crystal	space group	case	method	remark	result
TaMoSi2C4	P3m1	P3m1 order with 20% unlike pairs	N12-SX	-	calculated electronic band gap 0.00 eV
BaCF	C2/m	-	DFT-PBEsol	-	E_form -1.85 eV atom⁻¹
Ni4CrSe8	F-43m	-	DFT-PBEsol	not the ground state	ρ 6.292 g/cm3; mean distance to the closest neighbouring atom 2.326 Å; lattice parameter along the a axis 9.898 Å; avg. NN distance at the Cr site (4 neighbors) 2.311 Å
Ta5Mn4Co	P4/mmm	-	DFT-PBEsol	-	ρ 14.15 g/cm3; mean distance to the closest neighbouring atom 2.616 Å; lattice parameter along the a axis 3.027 Å; lattice parameter c 15.15 Å; avg. NN distance at the Ta site (8 neighbors) 2.623 Å
Y3Pd2Mg	P4/mmm	with the lattice vectors of Y3Pd2Al	optB86b-vdW	-	D(E) averaged from about 0.2 eV below to about 0.2 eV above E_F 0.747 states/eV per atom
BaSrCo4P8	P4/mmm	at 3 GPa	SOGGA	-	D(E) averaged from about 0.4 eV below to about 0.4 eV above E_F 0.549 states/eV per atom
Ti4CrFe3	P4/mmm	-	DFT-PBEsol	-	E_form -0.34 eV atom⁻¹
HfGeSi4N8	Pm	-	WC	doubtful: it includes the strain energy of another functional's geometry	E_form -1.13 eV atom⁻¹
SnZn7Se4Te4	Pm	-	r2SCAN+rVV10	-	E_form -0.37 eV atom⁻¹
NaAuC2	P4/mmm	-1% biaxial strain parallel to (001)	hybrid DFT (HSE06)	-	calculated electronic band gap 1.90 eV
BaSr3Pt4Te4	C2/m	under uniaxial strain of +0.5% in the [010] direction	MACE-MPA-0 (machine-learned potential)	-	cell volume per atom 27.7 Å3/atom
Ti3CrSi4	R-3m	-	DFT-PBEsol	-	E_form -0.45 eV atom⁻¹
CaY2ZrO6	R3	-	SevenNet-0+D3(BJ) (machine-learned potential)	without LO-TO splitting	highest Γ-point phonon frequency 600 1/cm
HfTa2C	Cmmm	Cmmm order with 67% unlike pairs	DFT (LDA)	-	D(E) averaged from about 0.4 eV below to about 0.4 eV above E_F 0.519 states/eV per atom
P4SO6	P2_1/c	at 1 GPa	DFT (LDA)	-	hole effective mass (harmonic mean over directions) 0.861 m0
Hf6ZrTiAs2	P4/mmm	-	DFT (r2SCAN)	-	E_form 0.07 eV atom⁻¹